First-principles data

compound	case	method	distance from the Nb atom to its nearest neighbour, O (charge +2) [Å]	displacement of the Nb atom from the lattice site (charge +2) [Å]	distance from the Nb atom to its nearest neighbour, O (charge +1) [Å]	displacement of the Nb atom from the lattice site (charge +1) [Å]	distance from the Nb atom to its nearest neighbour, O (charge 0) [Å]	displacement of the Nb atom from the lattice site (charge 0) [Å]
YAG (yttrium aluminium garnet)	substitutional niobium impurity at the yttrium site	hybrid DFT (HSE06)	2.08	0.01	2.15	0.00	2.26	0.00